GGA-PBE predicts that wolframite-type ScTaO4 (-1.5% [100] uniaxial strain) has a maximum distance from Sc to its first-shell neighbors of 2.185 Å and an average transverse strain of 0.580 %.